{"formula": "HfO2/Si(001) interface with a nearby oxygen vacancy", "case": "1.0 Å into the amorphous HfO2 from interface 2, the lower (001) face of Si against HfO2, total charge 0, reaction: the O vacancy + H2 → 2 H on its cations", "xc": "RPBE", "remark": "one path at one site in one model; the H2 is bound to the site; may include a change elsewhere in the stack; not checked against measurements", "Ea (forward) [eV]": 0.08, "reverse energy barrier [eV]": 1.07, "energy difference between final and initial states, E_f − Ei [eV]": -0.99}
{"formula": "a regular Si-O bond near the interface of amorphous Al2O3 on amorphous SiO2", "case": "0.4 Å into the amorphous Al2O3 from interface 1, total charge 0, reaction: among the atoms of Si-O + a free H atom, a step that breaks Al-O, Al-O and Al-O and forms Al-O and O-H", "xc": "LC-ωPBE", "remark": "one path at one site in one model; a more direct path may be much lower; not checked against measurements", "Ea (forward) [eV]": 2.12, "reverse energy barrier [eV]": 0.98}
{"formula": "O vacancy near the SiO2/Si(001) interface (model 3)", "case": "5.7 Å into the amorphous SiO2 from interface 1, total charge 0, reaction: Si-Si + a free H atom → Si• + H-Si, or a bridge of H", "xc": "r²SCAN+rVV10", "remark": "one path at one site in one model; the start is hardly a minimum; not checked against measurements", "Ea (forward) [eV]": 0.01, "energy difference between final and initial states, E_f − Ei [eV]": -1.69}
{"formula": "regular Hf-O bond near the interface of amorphous-Al2O3-supported orthorhombic Hf0.5Zr0.5O2(100)", "case": "0.0 Å into the amorphous Al2O3 from interface 1, total charge 0, reaction: among the atoms of Hf-O + H2, a step that breaks Hf-O and H-H and forms Zr-H, Al-H and O-H", "xc": "RPBE", "remark": "one path at one site in one model; a more direct path may be much lower; more than one step, with one saddle converged; not checked against measurements", "Ea (forward) [eV]": 1.99, "reverse energy barrier [eV]": 1.24}
{"formula": "an O vacancy near the interface of amorphous SiO2 on amorphous InGaZnO4 (model 2)", "case": "0.5 Å into the amorphous InGaZnO4 from interface 2, total charge 0, reaction: the O vacancy + H2 → 2 H on its cations", "xc": "HISS", "remark": "one path at one site in one model; not checked against measurements", "Ea (forward) [eV]": 1.27, "reverse energy barrier [eV]": 2.24, "energy difference between final and initial states, E_f − Ei [eV]": -0.97}
{"formula": "an O vacancy near the interface of SiO2 on the polar faces of GaN", "case": "6.1 Å into the amorphous SiO2 from interface 1, the Ga face, (0001), of GaN against SiO2, total charge 0, reaction: Si-Si + HF → Si-F + H-Si", "xc": "r²SCAN+rVV10", "remark": "one path at one site in one model; may include a change elsewhere in the stack; not checked against measurements", "Ea (forward) [eV]": 1.11, "reverse energy barrier [eV]": 3.96, "energy difference between final and initial states, E_f − Ei [eV]": -2.85}
{"formula": "a Ge dangling bond (backed by three Ge) near the interface of HfO2 on Ge(001)", "case": "0.7 Å into the Ge from interface 2, the lower (001) face of Ge against HfO2, total charge 0, reaction: Ge-H + HF → Ge-F + H2", "xc": "HSE06", "remark": "one path at one site in one model; an end point may not be fully relaxed; more than one step, with one saddle converged; the path dips below its start; HSE06 and r2SCAN have different tops; not checked against measurements", "Ea (forward) [eV]": 1.00}
{"formula": "a Si dangling bond (backed by three C) near the interface of SiO2 on the polar faces of 4H-SiC (model 3)", "case": "0.6 Å into the 4H-SiC from interface 1, the Si face, (0001), of 4H-SiC against SiO2, total charge 0, reaction: Si-H → bare Si + H on a nearby anion", "xc": "r2SCAN", "remark": "one path at one site in one model; the same calculation in HSE06 missed its lab check", "Ea (forward) [eV]": 3.30, "reverse energy barrier [eV]": 0.03, "energy difference between final and initial states, E_f − Ei [eV]": 3.27}